First-principles data

When the reaction C2H5O* + H2 → EtOH + H* at a full inhibitor layer of ethanol (bound by EtOH + OH* → C2H5O* + H2O; 5.9 per nm²) on amorphous HfO2 film surface with an areal OH density of 6.7/nm² (lateral cell area: 1.19 nm²) is calculated with r2SCAN+rVV10 (remark: one patch of a glass that a learned potential made; the reference surface relaxed to a lower form), the H–O separation at the saddle point for the bond that forms is 1.18 Å, the H–Hf separation at the saddle point for the bond that forms is 2.05 Å, the transition-state distance of the cleaved H-H bond is 1.08 Å, the O–Hf separation at the saddle point for the bond that breaks is 2.24 Å, the lower bound on the magnitude of the imaginary vibrational frequency at the transition state is 850 cm^-1 and the zero-point vibrational energy (ZPVE) correction to the transition-state energy vs separated reactants is 0.12 eV. When lithium in an interstitial position in zinc-blende Ge0.5Si0.5 (ordered structure, +1 charge state, defect concentration 1×10²⁰ cm⁻³, 300 K, RTA, electron-phonon scattering neglected) is calculated with r2SCAN + T-matrix and Boltzmann transport (remark: this method missed its lab check on dopants that give free carriers; the real, disordered material conducts heat much less well), the 50% accumulation frequency of the lattice thermal conductivity is 1.9 THz and the phonon mean free path ℓ at which the normalised accumulated κ is 50% is 1000 nm. We ran RPBE//rev-vdW-DF2 on the reaction Mo((CH3)3CN)2(N(CH3)2)2(NH2)* → Mo((CH3)3CN)2(N(CH3)2)2* + NH2* on Mo/N-terminated β-Mo2N(001) and found that its intrinsic activation energy of the surface step, from the adsorbed reactant is 0.31 eV. We ran HSE06-D3(BJ)//r2SCAN+rVV10 on the reaction MoHOBr2* + H2 → MoH2Br2(OH)* on Si(100)-(2×1), with one H on each dimer atom, carrying the product of MoO2Br2 → MoOBr2(H)* + O* (with what it took from the surface in brackets) (lateral cell area: 1.18 nm²) (remark: not checked against measurements; a higher saddle may lie on the way) and found that its activation energy E_a referenced to the adsorbed state is 1.53 eV and its transition-state energy referenced to the reactants at infinite separation is 1.44 eV. We ran PBE0-D3(BJ)/SMD//B3LYP-D4 with no outer waters on the aqueous conversion of [CuO(H2O)4]⁺ (square pyramidal, triplet) to [Cu(OH)2(H2O)2]⁺ (square planar, singlet) (balanced by liquid water) (remark: not checked against measurements) and found that its standard Gibbs energy change at 25 °C is 18.8 kJ/mol. When the gas-phase dissociative ionization e⁻ + nBuOH → CH3CH2CH2CH2O + H⁺ + 2 e⁻ (parent molecule: 1-butanol) is calculated with PBE0-D3(BJ)//ωB97X-D3(BJ), the thermochemical reaction threshold ΔE(0 K) is 17.80 eV. When aluminum substituting for nitrogen in hexagonal vanadium nitride (space group P-6m2) is calculated with RPBE on r2SCAN geometries (remark: not checked against measurements; a structure wasn't relaxed in its final electronic state), the dissolution energy of Al with bulk Al and N2 as reference states is 8.53 eV. When the gas-phase dissociation GeHEt2 → GeEt2 + H is calculated with r2SCAN-D4//ωB97X-D3(BJ) (remark: not checked against measurements), the energy required to break the bond at T = 0 K is 2.46 eV.